DFT results

Calculations on YCr2Si2 (I4/mmm) (+2% biaxial strain in the (001) plane, other dimensions held) with PBEsol yield a total magnetic moment per atom of 0.00 μ_B/atom.
Calculations on Sn₂In₃Ag₃Cu₄ (R3m, #160) with LDA yield a density of states within about 0.4 eV of the Fermi energy of 0.332 states/eV per atom.
Calculations on CuUP₂ (I4/mmm, #139) ((001) in-plane biaxial strain of +1.5%) with HSE12s yield a density of states within about 0.2 eV of the Fermi energy of 0.203 states/eV per atom, a degree of spin polarisation around EF of 30.31 % and a maximum spin magnetic moment on a single atom of 1.836 Bohr magnetons.
Calculations on CuRb₂Cs₃SbAs (R3m, #160) with HSE06 yield a calculated direct gap Eg,dir of 1.773 eV and a directional harmonic mean hole mass ⟨1/mh*⟩⁻¹ of 1.114 m_e.
With rev-vdW-DF2, we obtain for VZrTiS₆ (P3m1, #156) a calculated E_gap of 0.00 eV.
Calculations on ZnMnF₄ (P1, #1) with HSE06 (remark: not the ground state) yield a maximum spin magnetic moment on a single atom of 4.455 Bohr magnetons and a relative energy E_rel (reference: Pnc2 ordering) of 0.091 meV per atom.
With r²SCAN, we obtain for Ni₃Pt₂Co₂ (Cm, #8) an enthalpy of formation of -0.10 eV per atom.
With BEEF-vdW, we obtain for GaMn₂Ta (Fm3̄m, #225) a total magnetic moment per atom of 0.50 μ_B/atom.
Calculations on KVBr6 (F-43m) with r²SCAN (remark: doubtful) yield a directional harmonic mean hole mass ⟨1/mh*⟩⁻¹ of 1.180 m_e.
With rev-vdW-DF2, we obtain for HgCdSTe (R3m) (-1% biaxial strain in the (0001) plane) (remark: without LO-TO splitting) an ω_max(Γ) of 247 cm-1.
Calculations on Cu₃SrGe₄O₁₂ (Im3̄, #204) with PBEsol+DMFT yield a largest paramagnetic-state d-shell local moment at long times of 0.866 Bohr magnetons and a largest equal-time local magnetic moment of any d shell of 0.942 Bohr magnetons.
With SevenNet-l3i5 (machine-learned potential), we obtain for Hf8Mo (I4/mmm) a stiffness matrix element C11 of 61.00 GPa, a stiffness matrix element C12 of 127.3 GPa, a stiffness matrix element C13 of 82.03 GPa, a stiffness matrix element C33 of 129.8 GPa and a stiffness matrix element C44 of 30.35 GPa.
Calculations on Mn₂U (Cmcm, #63) with LDA yield an enthalpy of formation of -0.06 eV per atom.
With PET-OMat-S (machine-learned potential), we obtain for PtCoZr₂Si₂ (C2/m, #12) a Voigt–Reuss–Hill shear modulus of 102.2 GPa, a VRH-averaged elastic modulus E of 256.0 GPa, a Poisson's ratio (Voigt–Reuss–Hill average) of 0.253, a longitudinal wave speed cL in a polycrystal of 5.971 km s⁻¹, a transverse wave speed cT in a polycrystalline solid of 3.435 km s⁻¹ and a Debye temperature ΘD from the average sound velocity of 453.1 K.
With r²SCAN, we obtain for InPu₂Si (P4/mmm, #123) (remark: not the ground state) a density of states within about 0.4 eV of the Fermi energy of 1.396 states/eV per atom and a maximum spin magnetic moment on a single atom of 5.286 Bohr magnetons.
Calculations on Al₂AuCuSe₄ (I4̄, #82) (at a pressure of 2 GPa) with PBEsol yield a directional harmonic mean hole mass ⟨1/mh*⟩⁻¹ of 0.299 m_e.
With PBEsol+DMFT, we obtain for Ni5SnS2 (I4/mmm) (on the lattice of Ni5GeS2) a largest paramagnetic-state d-shell local moment at long times of 0.091 Bohr magnetons, a largest equal-time local magnetic moment of any d shell of 1.024 Bohr magnetons and a quasiparticle mass enhancement factor m*/mb of 1.361.
Calculations on MnCa₂I₆ (P3̄1m, #162) (at a pressure of 1 GPa) with HSE06 yield a calculated E_gap of 4.00 eV.
Calculations on RhNi4 (I4/mmm) (+2% biaxial strain in the (001) plane) with rVV10 yield a total magnetic moment per atom of 0.69 μ_B/atom.
With GFN1-xTB (tight binding), we obtain for Si5C (P2/m) (-1.5% biaxial strain in the (001) plane) a density of states within about 0.4 eV of the Fermi energy of 0.171 states/eV per atom, a strain energy per atom of 5.560 meV per atom and a half-trace of the in-plane stress tensor (compression negative) of -3.301 GPa.
With PET-OMat-S+D3(BJ) (machine-learned potential), we obtain for Mg₄S₂I₃Br (Cm, #8) (constrained to the Mg₄Se₂I₃Br lattice) a Voigt–Reuss–Hill shear modulus of 9.64 GPa, a VRH-averaged elastic modulus E of 23.77 GPa and a Poisson's ratio (Voigt–Reuss–Hill average) of 0.233.
With GFN1-xTB (tight binding), we obtain for NbTiMoS6 (P3m1) (+2% biaxial strain in the (0001) plane) (remark: doubtful: it relaxed to a cell whose proportions differ from the given one's by over 8%) a density of states within about 0.2 eV of the Fermi energy of 0.739 states/eV per atom, a strain energy per atom of 7.348 meV per atom and a half-trace of the in-plane stress tensor (compression negative) of 3.159 GPa.
With HSE06, we obtain for Bi₂CoZr₂Hf₄ (Amm2, #38) a density of states within about 0.2 eV of the Fermi energy of 0.459 states/eV per atom.
Calculations on AuCa₄O₅ (I4/m, #87) with PBEsol yield a cell volume per atom of 13.4 Å3/atom.